Q: What does PBEsol give for γ-molybdenum monocarbide [P-6m2, no. 187] (uniaxial strain ∥ [11-20]: -1.5%)?
A: The mean density of states in a window of roughly ±0.2 eV centred on EF is 0.208 states/eV per atom, the mean Fermi speed is 5.732 10⁵ m/s, the Drude plasma energy ħω_p averaged over directions is 4.281 eV, the ρ × λ (directional average) is 16.28 10⁻¹⁶ Ω m², the strain energy is 4.276 meV/atom and the σ_uniaxial (tensile > 0) is -8.852 GPa.